Computed values

Crystal, Space group, Case, Functional, Remark, Result, lab value
MoCo₂PtSi₅, "Cm, No. 8", -, DFT-LDA, doubtful: it includes the strain energy of another functional's geometry, ΔEf -0.49 eV per atom, -
In4AlN4As, R3m, -1.2% uniaxial strain along [0001], DFT (PBEsol), -, mean atomic volume 16.3 Å³ per atom, -
MgV₂S₄, "Imm2, No. 44", at p = 4 GPa, r2SCAN meta-GGA, -, mean atomic volume 16.1 Å³ per atom, -
HfTi₄MoSi₄, "P4/m, No. 83", -, r2SCAN meta-GGA, -, electronic density of states near the Fermi level (within about 0.2 eV) 0.437 states/eV per atom, -
9R-ZnS, -, -, DFT (PBEsol), -, bulk modulus B 79 GPa, "ZnS (sphalerite, F-43m): bulk modulus = 76.5 GPa"
ZnSiAs₂, "I-42d, No. 122", lattice parameters set to SnSiAs₂ values, r2SCAN meta-GGA, -, electronic density of states near the Fermi level (within about 0.2 eV) 0.158 states/eV per atom, -
Hf₃Zr₃FeBi₂, "P-62m, No. 189", -, r2SCAN meta-GGA, -, electronic density of states near the Fermi level (within about 0.2 eV) 0.885 states/eV per atom, -
AuHg₂GaS₄, "I-42m, No. 121", -, HSE06 hybrid DFT, -, calculated band gap Eg 0.58 eV, -